Simulation summary

tin(IV) sulfide (space group P6_3/mmc, #194) by PBE+D3(BJ) → volume 22.1 Å³/atom
aluminium diboride (space group P6/mmm, #191), biaxial ε∥ = -1.5%, (0001) plane by MACE-MPA-0 (machine-learned potential) → volume 8.3 Å³/atom